Calculated properties

Formula; Space group; Case; Method; Remark; Result
LaSi2; I41/amd, no. 141; N in an interstitial position; r²SCAN; not checked against measurements; formation energy relative to the most stable N site in the extreme La-rich limit, where a native defect has zero formation energy 0.54 eV
Al3Ta; I4/mmm; interstitial N next to a vacancy of Al, vacancy on the 2b Al site, D022 structure; r²SCAN; not checked against measurements; "formation energy relative to the most stable N site in the extreme Al-rich limit, where a native defect has zero formation energy 2.39 eV; formation energy relative to the most stable N site in the extreme Ta-rich limit, where a native defect has zero formation energy 0.17 eV; ΔEf relative to the most stable N site (midpoint chemical potentials) 0.75 eV"